First-principles data

1. Li$_2$PuO$_4$ (Pnma, no. 62): DFT-r2SCAN magnetisation 0.29 T